## orthorhombic Mo<sub>5</sub>MnRh<sub>6</sub> (Cmmm)
DFT (r2SCAN) results
n(Mo 4d) per atom summed over filled states: 5.1
E<sub>F</sub>-referenced center of mass of the occupied Mo 4d partial DOS: -2.80 eV
n(Mn 3d) per atom summed over filled states: 5.5
E<sub>F</sub>-referenced center of mass of the occupied Mn 3d partial DOS: -2.80 eV
n(Rh 4d) per atom summed over filled states: 8.2
E<sub>F</sub>-referenced center of mass of the occupied Rh 4d partial DOS: -3.14 eV

## orthorhombic Cs<sub>2</sub>PdAs (Cmcm)
r2SCAN+rVV10 results
closest Pd–As contact distance: 2.44 angstrom
closest Cs–As contact distance: 3.65 angstrom